Compound; Space group; System; Theory; Remark; Vacuum work function [eV]; observed
GeSSe; P3m1; sheet, 2 layers; LDA; -; 5.99; -
LaRhSi3; No. 107; (100) facet, 4.3 Å thick; PBEsol; -; 3.95; -
C54-titanium disilicide; -; (100) facet, 4.8 Å thick; PBE; -; 3.89; TiSi2 (Fddd): work function = 3.95 eV
rock-salt tantalum(IV) carbide; -; (110) facet, 11.0 Å thick; PBEsol; -; 4.17; TaC (Fm-3m): work function = 3.93 eV (298 K)
MoRu; No. 187; (11-20) facet, 6.8 Å thick; PBEsol; -; 4.23; -
HfTiSi2; -; (010) film, about 10 Å thick (on the ordered crystal's own axes), with Ta for the outermost Hf; PBE; -; 4.27; -
elemental potassium; -; (111) thin film, about 12 Å thick, with cesium in place of the outermost potassium; LDA; -; 2.04; -
LiAg2Cd; No. 225; (110) facet, 9.4 Å thick; r2SCAN+D3(BJ); -; 4.00; -
HfWCo2Si2; No. 26; (010) facet, 14.1 Å thick; AM05; -; 3.45; -
NiAs-type IrSn; P63/mmc; (10-10) surface, 3.5 Å film; PBE; -; 4.54; -
PtTe; No. 166; (11-20) facet, 7.9 Å thick; PBEsol; -; 4.84; -
GST-124; -; substitutional Si impurity at the Sb site (site 2 of 2) in a sheet, with 25% silicon; PBEsol; doubtful; 4.67; -
hcp elemental rhodium; -; (0001) facet, 6.6 Å thick; revPBE; -; 4.91; Rh (Fm-3m): work function = 4.58 eV (outgassed surface, thermionic emission)
NaCl-type thorium nitride; -; (001) facet, 7.7 Å thick; r2SCAN; -; 2.19; ThN (Fm-3m): work function = 3.1 eV
CaLi2; I4/mmm; (100) surface, 9.5 Å film; PBEsol; -; 3.01; -
NiAgCu2; P21/m; (010) surface, 7.9 Å film; PBEsol; -; 4.46; -
PtNiSi2; Pmn21; (100) surface, 7.0 Å film; r2SCAN; -; 4.92; -
WAsBr; No. 186; nanosheet, 2-layer slab; r2SCAN+D3(BJ); doubtful; 6.04; -
PtCu3; No. 47; (110) facet, 8.7 Å thick; PBE; -; 5.01; -
MgZrN2; No. 166; (10-10) facet, 5.6 Å thick; PBE; -; 3.90; -
CuC2N2S2; -; nanosheet; LDA; -; 5.71; -
Hf2TiC3; No. 164; (10-10) facet, 11.1 Å thick; PBEsol; -; 3.64; -
TaNb3AsP3; No. 8; (010) facet, 5.0 Å thick; PBEsol; -; 4.42; -
anti-NiAs-type niobium(III) nitride; -; (10-10) facet, 5.1 Å thick; PBEsol; -; 3.59; NbN (phase not stated): work function = 3.92 eV